First-principles data

| formula | symmetry | functional | remark | magnetic moment per atom [μ_B/atom] |
|---|---|---|---|---|
| Ti₃Ru₂RhSiP₂ | Amm2 | r2SCAN+rVV10 | - | 0.0 |
| mercury indium selenide | I4̄ | r2SCAN+rVV10 | - | 0.0 |
| NaCu₃TiSe₄ | Cm | HSE06 | - | 0.0 |
| Be₅Si₂N₆ | P2₁2₁2 | HSE06 | - | 0.0 |
| Ta₂GeTe | P6̄m2 | r2SCAN+rVV10 | - | 0.0 |
| Bi₁₂O₁₇(CO₃) | R3 | HSE06 | - | 0.0 |
| TmRhTe | F-43m | r2SCAN+rVV10 | 4f moments left out | 0.0 |
| Pa2BeB10 | P4/mmm | r²SCAN | - | 0.0 |
| ScCrS3 | P6322 | r²SCAN | - | 0.0 |
| TlAl₃Te₅ | R32 | r²SCAN | - | 0.0 |
| Ruddlesden-Popper Sr₃Hf₂O₇ | Cmc2₁ | HSE06 | - | 0.0 |
| Bi₃Ir₈Sb₅Se₅S₃ | R3 | r²SCAN | - | 0.0 |
| Tc₅Si₃ | I4/mcm | r²SCAN | - | 0.0 |
| Fe₂F₇ | Imma | r2SCAN+U | - | 0.1 |
| Li₂In₃Ge₃ | P3m1 | r²SCAN | - | 0.0 |
| Mg₂TiB₆ | Pbam | r²SCAN | - | 0.0 |
| Cd₁₇Ge₂Te₁₇ | Pmm2 | r2SCAN+rVV10 | - | 0.0 |
| nitrogen(III) fluoride | P2₁3 | HSE06+D3 | - | 0.0 |
| Fe4RuSi5 | P4/mmm | r²SCAN | - | 0.0 |
| MgPd4Au3 | I4/mmm | r²SCAN | - | 0.0 |
| HfTe | P6̄m2 | r²SCAN | - | 0.0 |
| Hf₂TiS₆ | C2/m | rev-vdW-DF2 | - | 0.0 |
| TbFe₆Sn₄ | R3̄m | r²SCAN | 4f moments left out; the magnetic order is undecided | 0.0 |
| Zr₃B₃N | R3m | r²SCAN | the magnetic order is undecided | 0.0 |